Calculated properties

[WC] Zr₄NiAg (space group P4/mcc, tetragonal), (101) surface, film thickness 4.1 Å: work function = 3.07 eV
[MACE-MPA-0 (machine-learned potential)] ordered Ni₂Ge₀.₅Si₀.₅ (space group Pmn2₁, orthorhombic): volume = 11.4 Å³/atom